DFT results

| compound | system | method | remark | core-level Si 2p3/2 binding energy (from the vacuum level of the adsorbate-free surface, calibrated to one measured line) [eV] | core-level Si 2p3/2 binding-energy shift (relative to the substrate's own line) [eV] | initial-state part of the Si 2p3/2 shift (relative to the substrate's own line) [eV] | final-state (screening) part of the Si 2p3/2 shift (relative to the substrate's own line) [eV] |
|---|---|---|---|---|---|---|---|
| pristine p(2×2)-reconstructed Si(100) with buckled dimers | surface Si atom (bonded to 3 Si, and to Si of the adsorbate; 0.4 Å below the adsorbate-free surface's top heavy atom; one of 2 alike) beside reacted SiCl2 (split into ClSi (on Si) and Cl (on Si)), coverage 0.85 per nm² | r2SCAN ΔSCF on r2SCAN+rVV10 geometries | its lab check passed, but had no case like this; other products may be lower | 104.52 | 0.28 | 0.41 | -0.13 |